DFT results

We ran r2SCAN meta-GGA on YSc₂CuAl₃Ge₂ (#38) and found that its unscreened intraband plasma energy is 3.46 eV, its minimum unscreened ħω_p over polarizations is 2.87 eV, its energy of the lowest-lying plasmon is 15.69 eV, its solar absorptance αs (opaque) is 45 %, its visible light transmittance of a 10 nm film is 20 % and its spectral width of the hyperbolic regime is 0.00 eV. When Ba₂Au₄Sn₃Ge (#115) is calculated with r2SCAN meta-GGA, the unscreened intraband plasma energy is 4.50 eV, the minimum unscreened ħω_p over polarizations is 3.00 eV, the energy of the lowest-lying plasmon is 11.12 eV, the −Re(ε)/Im(ε) at a wavelength of 633 nm is 0.33, the solar absorptance αs (opaque) is 39 % and the visible light transmittance of a 10 nm film is 34 %. We ran r2SCAN meta-GGA on PtInGa₃ (#11) and found that its unscreened intraband plasma energy is 5.76 eV, its minimum unscreened ħω_p over polarizations is 4.15 eV, its energy of the lowest-lying plasmon is 14.28 eV, its −Re(ε)/Im(ε) at a wavelength of 633 nm is 0.44, its solar absorptance αs (opaque) is 28 % and its visible light transmittance of a 10 nm film is 12 %. When Mg6GaBi (Amm2) is calculated with r2SCAN meta-GGA, the unscreened intraband plasma energy is 5.35 eV, the minimum unscreened ħω_p over polarizations is 5.06 eV, the energy of the lowest-lying plasmon is 11.72 eV, the −Re(ε)/Im(ε) at a wavelength of 633 nm is 0.87, the solar absorptance αs (opaque) is 21 % and the visible light transmittance of a 10 nm film is 14 %.